Q: What does DFT-r2SCAN give for Ga2Yb in No. 194?
A: The ΔE_f is -0.67 eV/atom.

Task: estimate the r2SCAN+U+rVV10 result for ClMn in No. 11.
Answer: ΔE_f -0.94 eV/atom

Q: What does DFT-r2SCAN give for FeN2Sm in No. 63?
A: The ΔE_f is -0.98 eV/atom.

Task: estimate the DFT-PBE result for Ag2Se3Sn2 in No. 8.
Answer: ΔE_f -0.26 eV/atom

Task: estimate the r2SCAN+rVV10 result for HLiSe in No. 40.
Answer: ΔE_f -0.73 eV/atom

Q: What does r2SCANh give for RaBaSe2 in R-3m?
A: The ΔE_f is -2.37 eV/atom.

Q: What does DFT-r2SCAN give for BeF5Li3 in No. 113?
A: The ΔE_f is -3.27 eV/atom.

Task: estimate the DFT-r2SCAN result for Na2Ba2B10O17(OH)2 in C2.
Answer: ΔE_f -2.60 eV/atom

Q: What does r2SCAN+rVV10 give for CaO4Tm2 in No. 227?
A: The ΔE_f is -3.79 eV/atom.

Task: estimate the r2SCAN+U result for B2MnO4 in No. 21.
Answer: ΔE_f -2.30 eV/atom

Task: estimate the DFT-r2SCAN result for AlBaNaTe3 in No. 63 (spin polarization neglected).
Answer: ΔE_f -1.24 eV/atom

Q: What does r2SCAN+rVV10 give for Eu8Cl15F in Pm?
A: The ΔE_f is -2.90 eV/atom.